Relaxed structures from a DFT study of Si on Ga's site at the Sb core of the 90° Shockley partial in GaSb (F-43m)

They can include metastable forms and reference structures, such as a clean host or a free molecule. Learned potentials proposed many of the starting structures, and made any amorphous part.

The defect in the dipole's cell (Ga287Sb288Si, charge +1), relaxed in r2SCAN:
576
Lattice="21.2393 -21.3152 0.0118 23.7565 21.3152 -0.032 0 0 17.3492" pbc="T T T"
Ga 24.592 -17.305 0.007
Sb 24.479 -14.648 0.003
Sb 11.874 -11.134 0.008
Sb 19.425 -11.112 0.002
Ga 21.936 -10.22 0
Sb 21.976 -7.558 0.003
Ga 24.484 -6.661 0
Ga 31.924 -6.703 0.005
Ga 9.313 -6.628 0.008
Sb 31.988 -4.06 0.017
Sb 9.223 -3.958 0.011
Sb 24.606 -4.002 0.004
Ga 4.16 -3.102 0.009
Ga 19.656 -3.12 -0.001
Ga 27.112 -3.096 -0.002
Sb 20.007 -0.47 -0.001
Sb 27.396 -0.443 0
Ga 1.25 0.455 0.027
Sb 22.848 3.098 -0.005
Sb 30.382 3.095 0.002
Sb 15.518 3.228 -0.004
Ga 32.983 3.917 0.037
Ga 17.997 4.046 -0.004
Ga 25.37 4.006 -0.002
Sb 33.058 6.605 0.016
Sb 18.069 6.679 -0.003
Sb 25.498 6.666 -0.006
Ga 35.602 7.473 -0.022
Ga 20.554 7.556 -0.01
Ga 28.018 7.552 -0.001
Sb 20.58 10.204 -0.011
Sb 28.063 10.218 -0.009
Ga 15.612 11.039 0.012
Ga 23.067 11.102 -0.017
Ga 30.581 11.099 0
Sb 15.585 13.672 0.041
Sb 23.032 13.76 -0.023
Sb 30.56 13.772 -0.015
Ga 18.061 14.545 -0.02
Ga 25.524 14.653 -0.022
Sb 25.421 17.313 -0.03
Ga 20.394 18.156 -0.028
Ga 34.48 -3.235 0.079
Sb 3.785 -0.444 0.093
Ga 8.6 0.434 0.074
Sb 34.879 -0.631 0.247
Ga 14.95 0.666 0.333
Ga 12.659 0.659 1.337
Sb 37.581 -0.571 1.928
Sb 13.234 -3.87 2
Sb 11.871 3.15 2.023
Sb 28.185 -14.612 2.149
Sb 30.631 -11.086 2.14
Ga 13.176 -6.563 2.089
Ga 38.035 -3.185 2.127
Ga 15.861 -3.055 2.14
Sb 31.062 -0.491 2.111
Ga 42.526 0.476 2.147
Ga 7.031 4.063 2.117
Ga 14.286 4.141 2.129
Sb 36.876 6.509 2.13
Ga 9.417 7.598 2.097
Ga 21.773 14.63 2.144
Sb 21.667 17.288 2.136
Ga 24.135 18.191 2.135
Sb 23.787 20.851 2.137
Sb 18.374 -18.198 2.173
Ga 20.866 -17.296 2.173
Sb 20.736 -14.645 2.169
Ga 15.635 -13.825 2.169
Ga 23.23 -13.757 2.167
Sb 15.64 -11.131 2.161
Sb 23.192 -11.101 2.166
Ga 33.135 -10.269 2.152
Ga 10.622 -10.183 2.179
Ga 18.162 -10.225 2.173
Ga 25.682 -10.202 2.168
Sb 33.131 -7.641 2.155
Sb 10.639 -7.48 2.17
Sb 18.207 -7.549 2.181
Sb 25.713 -7.55 2.167
Ga 35.603 -6.759 2.234
Ga 20.734 -6.669 2.175
Ga 28.209 -6.67 2.158
Sb 5.465 -3.964 2.187
Sb 20.863 -4.004 2.185
Sb 28.306 -4.016 2.159
Ga 23.388 -3.102 2.174
Ga 30.8 -3.144 2.173
Ga 7.975 -3.025 2.222
Sb 16.409 -0.436 2.241
Sb 23.672 -0.446 2.187
Ga 18.903 0.435 2.203
Ga 5.09 0.463 2.245
Ga 26.193 0.471 2.164
Sb 34.252 2.956 2.216
Sb 4.592 3.107 2.166
Sb 19.148 3.092 2.168
Sb 26.602 3.112 2.172
Ga 36.896 3.778 2.158
Ga 21.642 3.991 2.169
Ga 29.165 3.992 2.185
Sb 21.765 6.649 2.161
Sb 29.275 6.66 2.172
Sb 14.348 6.754 2.163
Ga 16.848 7.549 2.166
Ga 31.822 7.511 2.196
Ga 24.262 7.556 2.163
Sb 16.858 10.182 2.173
Sb 24.309 10.218 2.157
Sb 31.861 10.205 2.17
Ga 19.338 11.071 2.161
Ga 26.812 11.116 2.158
Sb 19.303 13.717 2.158
Sb 26.794 13.782 2.151
Ga 29.303 14.683 2.157
Sb 35.583 -4.12 2.289
Sb 7.677 -0.358 2.409
Ga 33.591 0.338 2.371
Sb 12.67 -0.382 3.868
Ga 12.08 -2.982 4.221
Ga 38.789 0.445 4.153
Ga 10.671 4.106 4.222
Sb 22.116 -18.202 4.344
Ga 24.595 -17.303 4.345
Sb 16.963 -14.653 4.335
Sb 24.47 -14.652 4.338
Ga 19.472 -13.763 4.338
Ga 26.95 -13.764 4.332
Sb 11.881 -11.134 4.338
Sb 19.441 -11.102 4.337
Sb 26.902 -11.116 4.331
Ga 14.388 -10.178 4.32
Ga 21.948 -10.217 4.336
Ga 29.387 -10.247 4.316
Sb 21.989 -7.557 4.337
Sb 29.386 -7.614 4.325
Sb 14.411 -7.48 4.296
Ga 31.886 -6.837 4.321
Ga 24.492 -6.657 4.335
Ga 16.956 -6.621 4.348
Ga 9.395 -6.51 4.348
Sb 31.892 -4.221 4.315
Sb 39.225 -4.06 4.319
Sb 24.617 -4 4.335
Ga 4.127 -3.112 4.341
Ga 27.122 -3.104 4.329
Sb 3.759 -0.452 4.344
Sb 27.393 -0.45 4.322
Sb 41.322 -0.474 4.273
Ga 29.896 0.431 4.27
Ga 1.247 0.461 4.321
Sb 15.434 3.099 4.276
Sb 22.855 3.101 4.341
Sb 30.426 3.058 4.349
Sb 38.324 3.071 4.31
Sb 8.198 3.229 4.321
Ga 17.923 3.971 4.328
Ga 25.376 4.011 4.338
Ga 40.83 4.005 4.302
Sb 18.038 6.625 4.331
Sb 10.65 6.739 4.252
Sb 25.508 6.675 4.331
Ga 20.527 7.52 4.328
Ga 35.624 7.472 4.311
Ga 13.128 7.601 4.331
Ga 28.029 7.574 4.332
Sb 13.119 10.226 4.332
Sb 20.568 10.174 4.323
Sb 28.086 10.245 4.325
Ga 15.622 11.04 4.341
Ga 23.052 11.089 4.323
Ga 30.611 11.149 4.326
Sb 23.021 13.749 4.315
Sb 30.624 13.838 4.319
Ga 18.06 14.605 4.32
Ga 25.511 14.643 4.315
Sb 25.398 17.303 4.308
Ga 20.428 18.185 4.304
Sb 17.048 -3.946 4.362
Sb 9.42 -3.795 4.352
Ga 19.621 -3.097 4.353
Sb 19.969 -0.447 4.437
Ga 15.154 0.425 4.392
Ga 22.508 0.45 4.392
Ga 33.059 3.861 4.411
Sb 33.085 6.568 4.373
Sb 15.606 13.669 4.361
Ga 34.312 -3.284 4.473
Ga 8.789 0.662 4.678
Sb 33.829 -0.688 4.92
Ga 11.071 0.647 5.688
Sb 31.219 -0.653 6.277
Sb 37.726 -0.5 6.358
Ga 42.539 0.464 6.447
Sb 11.82 3.139 6.371
Ga 9.422 7.58 6.44
Sb 18.354 -18.205 6.51
Ga 20.849 -17.306 6.514
Sb 20.732 -14.649 6.513
Sb 28.178 -14.607 6.518
Ga 15.692 -13.754 6.504
Ga 23.227 -13.765 6.511
Sb 15.67 -11.081 6.488
Sb 23.187 -11.107 6.508
Sb 30.629 -11.097 6.483
Ga 10.626 -10.187 6.508
Ga 18.189 -10.203 6.504
Ga 25.677 -10.213 6.499
Ga 33.119 -10.244 6.513
Sb 25.705 -7.562 6.504
Sb 33.115 -7.617 6.518
Sb 10.639 -7.485 6.512
Sb 18.231 -7.539 6.5
Ga 35.609 -6.805 6.541
Ga 20.755 -6.662 6.506
Ga 28.201 -6.698 6.499
Ga 13.172 -6.566 6.486
Sb 28.278 -4.052 6.502
Sb 5.436 -3.992 6.501
Sb 20.888 -4.002 6.505
Sb 13.221 -3.87 6.475
Ga 30.774 -3.252 6.473
Ga 37.975 -3.167 6.47
Ga 7.937 -3.05 6.5
Ga 23.417 -3.102 6.51
Sb 23.766 -0.453 6.528
Ga 26.283 0.47 6.52
Sb 4.584 3.12 6.507
Sb 19.118 3.083 6.506
Sb 26.618 3.119 6.504
Ga 14.304 4.006 6.461
Ga 21.625 3.981 6.501
Ga 29.172 3.998 6.492
Ga 37.03 3.967 6.509
Ga 7.036 4.072 6.516
Sb 21.755 6.643 6.499
Sb 36.944 6.638 6.487
Sb 14.326 6.658 6.482
Sb 29.279 6.666 6.497
Ga 16.819 7.515 6.494
Ga 24.255 7.548 6.495
Ga 31.82 7.534 6.51
Sb 16.848 10.156 6.502
Sb 24.303 10.21 6.491
Sb 31.86 10.219 6.495
Ga 19.33 11.055 6.485
Ga 26.807 11.105 6.49
Sb 19.307 13.704 6.473
Sb 26.782 13.768 6.483
Ga 21.775 14.634 6.482
Ga 29.288 14.661 6.479
Sb 21.675 17.293 6.475
Ga 24.144 18.204 6.479
Sb 23.833 20.869 6.473
Sb 35.58 -4.179 6.582
Ga 15.814 -3.017 6.554
Sb 7.339 -0.431 6.606
Ga 18.666 0.441 6.595
Ga 4.858 0.458 6.551
Sb 34.512 3.037 6.584
Sb 16.066 -0.355 6.74
Ga 35.277 0.458 6.803
Sb 11.064 -0.414 8.2
Ga 11.725 -3.011 8.548
Ga 38.897 0.405 8.545
Sb 14.448 -7.522 8.635
Sb 39.224 -4.108 8.614
Sb 27.594 -0.453 8.62
Sb 41.393 -0.475 8.624
Ga 30.202 0.446 8.607
Sb 30.476 3.098 8.634
Ga 10.685 4.087 8.556
Sb 10.64 6.718 8.608
Ga 13.126 7.563 8.647
Ga 18.065 14.567 8.634
Sb 25.42 17.317 8.649
Ga 20.416 18.175 8.638
Sb 22.108 -18.205 8.689
Ga 24.587 -17.305 8.687
Sb 16.961 -14.649 8.679
Sb 24.477 -14.647 8.681
Ga 19.468 -13.756 8.683
Ga 26.946 -13.712 8.675
Sb 11.883 -11.108 8.685
Sb 19.439 -11.091 8.68
Sb 26.916 -11.069 8.673
Ga 14.403 -10.202 8.662
Ga 21.948 -10.207 8.678
Ga 29.41 -10.199 8.653
Sb 29.435 -7.553 8.668
Sb 21.991 -7.545 8.681
Ga 16.985 -6.652 8.673
Ga 24.5 -6.653 8.678
Ga 31.929 -6.69 8.686
Ga 9.315 -6.63 8.683
Sb 9.222 -3.959 8.687
Sb 17.112 -3.989 8.669
Sb 24.633 -3.99 8.682
Sb 31.987 -4.041 8.685
Ga 4.16 -3.101 8.686
Ga 19.665 -3.113 8.679
Ga 27.15 -3.093 8.677
Sb 20.021 -0.464 8.681
Ga 22.541 0.448 8.674
Ga 1.249 0.455 8.716
Sb 38.333 3.038 8.666
Sb 8.261 3.113 8.655
Sb 22.852 3.1 8.669
Sb 15.514 3.228 8.671
Ga 33.078 3.912 8.699
Ga 17.991 4.05 8.671
Ga 25.373 4.007 8.666
Ga 40.824 4.002 8.66
Sb 33.094 6.606 8.667
Sb 18.065 6.683 8.669
Sb 25.499 6.668 8.665
Ga 35.626 7.509 8.657
Ga 20.549 7.561 8.663
Ga 28.019 7.552 8.663
Sb 13.118 10.194 8.657
Sb 20.578 10.208 8.66
Sb 28.064 10.218 8.66
Ga 15.619 11.02 8.67
Ga 23.065 11.105 8.658
Ga 30.581 11.105 8.662
Sb 15.602 13.648 8.688
Sb 23.032 13.761 8.653
Sb 30.56 13.776 8.655
Ga 25.523 14.657 8.654
Ga 34.499 -3.274 8.803
Sb 3.785 -0.443 8.773
Ga 8.595 0.433 8.75
Ga 14.943 0.667 9.009
Sb 35.033 -0.685 9.207
Ga 12.654 0.659 10.012
Sb 37.632 -0.682 10.605
Sb 13.233 -3.867 10.676
Sb 11.869 3.15 10.698
Sb 20.734 -14.646 10.85
Sb 28.181 -14.613 10.826
Ga 15.641 -13.809 10.846
Ga 23.229 -13.755 10.847
Sb 15.647 -11.118 10.841
Sb 23.197 -11.097 10.844
Sb 30.623 -11.088 10.82
Ga 33.119 -10.263 10.837
Ga 25.688 -10.194 10.846
Sb 33.111 -7.634 10.849
Sb 10.641 -7.478 10.849
Sb 25.728 -7.54 10.846
Ga 28.226 -6.653 10.839
Ga 13.177 -6.561 10.767
Sb 28.342 -3.997 10.847
Ga 38.013 -3.297 10.8
Ga 15.86 -3.054 10.816
Ga 23.414 -3.095 10.85
Sb 23.76 -0.445 10.84
Ga 26.327 0.455 10.801
Ga 42.509 0.457 10.818
Sb 4.591 3.106 10.842
Sb 19.147 3.098 10.841
Sb 26.628 3.11 10.821
Ga 36.906 3.831 10.826
Ga 21.642 3.996 10.839
Ga 29.188 3.978 10.818
Ga 7.029 4.061 10.793
Ga 14.284 4.139 10.804
Sb 36.879 6.545 10.82
Sb 21.763 6.654 10.833
Sb 29.286 6.653 10.821
Sb 14.347 6.753 10.838
Ga 16.848 7.548 10.84
Ga 31.825 7.529 10.836
Ga 9.413 7.596 10.774
Ga 24.262 7.559 10.834
Sb 16.857 10.179 10.844
Sb 24.307 10.221 10.831
Sb 31.861 10.217 10.827
Ga 19.335 11.075 10.828
Ga 26.813 11.115 10.828
Sb 19.298 13.721 10.819
Sb 26.793 13.781 10.826
Ga 21.771 14.629 10.82
Ga 29.302 14.681 10.831
Sb 21.663 17.282 10.807
Ga 24.129 18.192 10.812
Sb 23.778 20.852 10.828
Sb 18.36 -18.209 10.855
Ga 20.852 -17.3 10.857
Ga 10.626 -10.181 10.861
Ga 18.168 -10.216 10.851
Sb 18.216 -7.54 10.858
Ga 35.612 -6.864 10.888
Ga 20.744 -6.662 10.852
Sb 5.462 -3.966 10.863
Sb 20.881 -3.996 10.861
Ga 30.845 -3.124 10.869
Ga 7.973 -3.027 10.898
Sb 31.208 -0.477 10.874
Sb 16.407 -0.434 10.913
Ga 18.899 0.44 10.874
Ga 5.085 0.46 10.927
Sb 34.265 3.026 10.922
Sb 35.595 -4.258 10.964
Sb 7.674 -0.36 11.087
Ga 33.7 0.421 11.187
Sb 12.67 -0.382 12.542
Ga 12.079 -2.982 12.897
Sb 41.239 -0.488 12.93
Sb 15.436 3.099 12.949
Ga 10.671 4.104 12.898
Sb 10.649 6.736 12.927
Sb 22.121 -18.204 13.018
Ga 24.599 -17.298 13.021
Sb 16.939 -14.685 13.012
Sb 24.476 -14.646 13.014
Ga 19.451 -13.779 13.016
Ga 26.956 -13.749 13.009
Sb 11.881 -11.136 13.025
Sb 19.434 -11.114 13.013
Sb 26.917 -11.096 13.009
Ga 14.386 -10.181 13.001
Ga 21.944 -10.221 13.013
Ga 29.401 -10.21 12.995
Sb 21.994 -7.558 13.013
Sb 29.421 -7.566 13.009
Sb 14.412 -7.482 12.974
Ga 24.499 -6.651 13.012
Ga 31.914 -6.723 13.019
Ga 16.955 -6.622 13.024
Ga 9.394 -6.511 13.025
Sb 31.974 -4.085 13.036
Sb 39.231 -4.094 12.998
Sb 24.638 -3.993 13.014
Sb 17.05 -3.946 13.034
Sb 9.418 -3.796 13.028
Ga 4.123 -3.116 13.02
Ga 19.624 -3.095 13.021
Ga 27.15 -3.091 13.016
Sb 3.75 -0.456 13.027
Sb 27.467 -0.44 13.01
Ga 38.638 0.346 12.969
Ga 22.532 0.447 13.029
Ga 1.235 0.456 13.008
Ga 29.989 0.469 13.016
Sb 38.265 3.003 12.982
Sb 22.864 3.1 13.003
Sb 30.403 3.107 13.018
Sb 8.199 3.226 12.995
Ga 17.924 3.976 13.003
Ga 25.389 4.004 12.995
Ga 40.78 3.966 12.98
Sb 18.037 6.631 13.008
Sb 33.061 6.637 13.03
Sb 25.513 6.67 12.995
Ga 20.527 7.526 13.001
Ga 35.617 7.468 13.004
Ga 13.126 7.597 13.006
Ga 28.035 7.563 12.991
Sb 13.118 10.221 13.005
Sb 20.564 10.18 12.996
Sb 28.088 10.238 12.992
Ga 15.626 11.017 13.022
Ga 23.05 11.089 12.999
Ga 30.611 11.144 12.997
Sb 15.61 13.638 13.043
Sb 23.016 13.749 12.993
Sb 30.624 13.834 12.992
Ga 18.061 14.58 12.994
Ga 25.508 14.641 12.991
Sb 25.391 17.3 12.984
Ga 20.421 18.184 12.971
Ga 34.438 -3.219 13.112
Sb 19.984 -0.445 13.092
Ga 15.153 0.425 13.064
Ga 32.988 3.966 13.067
Sb 34.946 -0.649 13.26
Ga 8.791 0.66 13.353
Ga 11.073 0.646 14.363
Sb 11.822 3.138 15.045
Sb 13.221 -3.871 15.149
Ga 42.482 0.446 15.089
Ga 14.306 4.003 15.135
Ga 9.423 7.581 15.114
Sb 21.663 17.298 15.15
Sb 18.355 -18.217 15.167
Ga 20.852 -17.31 15.183
Sb 20.728 -14.654 15.185
Sb 28.18 -14.606 15.192
Ga 15.627 -13.831 15.176
Ga 23.226 -13.763 15.185
Sb 15.639 -11.137 15.163
Sb 23.191 -11.103 15.183
Sb 30.629 -11.095 15.156
Ga 10.622 -10.187 15.188
Ga 18.162 -10.237 15.177
Ga 25.684 -10.199 15.174
Ga 33.116 -10.242 15.182
Sb 18.216 -7.564 15.173
Sb 33.117 -7.615 15.188
Sb 10.638 -7.486 15.189
Sb 25.72 -7.543 15.181
Ga 35.613 -6.818 15.219
Ga 20.741 -6.676 15.177
Ga 28.218 -6.655 15.178
Ga 13.17 -6.567 15.161
Sb 5.437 -3.998 15.176
Sb 20.878 -4.013 15.174
Sb 28.329 -4.001 15.191
Ga 38.024 -3.204 15.172
Ga 7.937 -3.051 15.175
Ga 23.405 -3.109 15.176
Ga 30.829 -3.123 15.198
Ga 15.814 -3.017 15.225
Sb 37.526 -0.595 15.207
Sb 23.741 -0.457 15.182
Sb 31.149 -0.48 15.203
Ga 4.863 0.457 15.224
Ga 26.247 0.473 15.166
Sb 34.229 2.972 15.227
Sb 4.59 3.119 15.179
Sb 19.123 3.083 15.177
Sb 26.602 3.119 15.176
Ga 36.871 3.76 15.163
Ga 21.634 3.979 15.168
Ga 29.147 4.013 15.18
Ga 7.04 4.073 15.19
Sb 36.874 6.497 15.174
Sb 21.759 6.642 15.169
Sb 14.329 6.654 15.155
Sb 29.268 6.677 15.174
Ga 16.82 7.517 15.177
Ga 24.262 7.542 15.165
Ga 31.805 7.548 15.196
Sb 16.846 10.158 15.193
Sb 24.305 10.205 15.164
Sb 31.853 10.228 15.176
Ga 19.33 11.052 15.166
Ga 26.81 11.096 15.162
Sb 19.301 13.699 15.157
Sb 26.782 13.761 15.156
Ga 21.766 14.636 15.162
Ga 29.289 14.653 15.155
Ga 24.135 18.202 15.156
Sb 23.795 20.865 15.156
Sb 35.607 -4.206 15.251
Sb 7.341 -0.433 15.281
Ga 33.7 0.327 15.344
Ga 18.674 0.441 15.254
Sb 16.072 -0.355 15.408
Sb 11.069 -0.414 16.874
Ga 11.726 -3.012 17.222
Si 38.867 0.343 17.246
Ga 10.687 4.087 17.23
Sb 16.937 -14.685 17.347
Ga 26.946 -13.713 17.347
Sb 26.916 -11.07 17.346
Ga 14.391 -10.22 17.333
Ga 29.409 -10.202 17.325
Sb 29.431 -7.557 17.341
Sb 14.441 -7.536 17.307
Ga 16.977 -6.662 17.344
Sb 39.215 -4.134 17.327
Sb 17.105 -3.997 17.341
Sb 41.354 -0.468 17.31
Ga 22.521 0.449 17.335
Ga 29.906 0.465 17.307
Sb 38.333 2.948 17.326
Sb 8.263 3.113 17.329
Ga 40.83 3.966 17.315
Sb 10.642 6.717 17.281
Ga 13.129 7.559 17.318
Sb 13.122 10.188 17.322
Sb 22.115 -18.205 17.355
Ga 19.451 -13.778 17.352
